DFT results

Compound & Symmetry & System & Method & Remark & Result & experiment \\
\hline
Ba$_2$TiRuO$_6$ & Pmm2 & - & MACE-MPA-0 (machine-learned potential) & - & mean atomic volume 13 Å^3/atom & - \\
Mg2Cd3O5 & Imm2 & on the lattice of Mg2Zn3O5 & r²SCAN+rVV10 & - & calculated bandgap 1.1 eV & - \\
InGaSeTe & - & sheet, -1.2% biaxial strain in its plane & GGA-PBEsol & - & mean NN distance 2.609 Å; thickness d from the bottommost to the topmost atom 5.251 Å; minimum first-shell coordination distance d$_{min}$ of In 2.600 Å; longest In bond length in the first coordination shell 2.772 Å & - \\
K3NaTe2O8 & P-3m1 & - & GGA-PBEsol & - & formation energy per atom -1.4 eV atom⁻¹ & - \\
Mo1 O7 Sr3 Ti1 & I4mm, tetragonal & - & GGA-PBEsol & doubtful: it includes the strain energy of another functional's geometry & formation energy per atom -3.0 eV atom⁻¹ & - \\
Sc$_3$Y$_2$N$_5$ & I4/mmm & - & GGA-PBEsol & - & formation energy per atom -1.9 eV atom⁻¹ & - \\
NaIO$_2$H$_2$ & Cmcm & on the lattice of NaIO2F2 & vdW-DF2 & - & calculated bandgap 2.1 eV & - \\
SiGe$_3$C$_4$ & P-43m & -1% uniaxial strain along [001] & GFN1-xTB (tight binding) & - & mean atomic volume 12 Å^3/atom & - \\
K$_2$CdSe$_2$O$_6$ & R-3m & - & HSE06@PBE & - & calculated minimum direct band gap 5.598 eV & - \\
Cd$_5$Be$_2$S$_7$ & R3m & - & GGA-PBEsol & - & calculated minimum direct band gap 1.292 eV & - \\
hexagonal BaZrSe3 & P63/mmc & - & GGA-PBE & - & mean atomic volume 29 Å^3/atom & - \\
HfZrO4 & Cmmm & -0.8% uniaxial strain along [001] & GGA-PBEsol & - & elastic strain energy 0.986 meV atom⁻¹; σ (uniaxial, tension positive) -3.035 GPa & - \\
Ti$_3$ZrO$_8$ & P-4m2 & - & GW (G0W0@PBE) & - & calculated bandgap 3.7 eV & - \\
HfSSe & - & free-standing 2D crystal & GGA-PBE & - & average in-plane Young's modulus of the sheet 71.53 N/m & - \\
InAlN$_2$ & P3m1 & on the lattice of GaAlN2 & HSE & - & calculated bandgap 2.8 eV & Al0.5In0.5N (alloy, wurtzite, P63mc): optical gap = 2.56 eV (film, sputtered on sapphire, degenerate n-type 10^20-10^21 cm-3, Burstein-Moss shifted) \\
Ge2STe & Cm & -3% biaxial strain in the (100) plane, other dimensions held & HSE06@PBE & doubtful: the step to a band edge, which was taken from another method's bands, may not hold here & calculated minimum direct band gap 0.507 eV & - \\